crystal  symmetry  system  functional  remark  substitution energy E_sub [eV]
MnCrV2  P4/mmm  zinc dopant on a manganese site (Zn(Mn)), on 1 of 8 sublattice sites  DFT-PBEsol  -  1.36
Al4Mn5Ta  P4/mmm  rhenium dopant on a manganese site (ReMn) (site 2 of 3), on 1 of 20 sublattice sites  PET-OMat-S (machine-learned potential)  -  0.32
Al2TeSe4  I4/m  phosphorus dopant on a selenium site (PSe), on 1 of 16 sublattice sites  DFT-r2SCAN  -  1.87
Hf3Te2  I4/mmm  magnesium dopant on a hafnium site (MgHf) (13-fold site), on 1 of 15 sublattice sites  r²SCAN+rVV10  -  0.94
CuIrSc2  Fm-3m  zirconium dopant on a scandium site (ZrSc), on 1 of 16 sublattice sites  DFT-r2SCAN  -  0.29
Y2Sn3Sb  I41/amd  Al substituting for Sn (12-fold site), 1 in 12  DFT (LDA)  doubtful: it includes the strain energy of another functional's geometry  0.55
tetradymite (Bi2Te2S)  R-3m  iodine dopant on a tellurium site (ITe), on 1 of 14 sublattice sites  r²SCAN+D4  -  0.10
PtVNb14  P4/mmm  titanium dopant on a niobium site (Ti(Nb)) (site 1 of 5), on 1 of 28 sublattice sites  MS-PBEl  doubtful: it includes the strain energy of another functional's geometry  0.08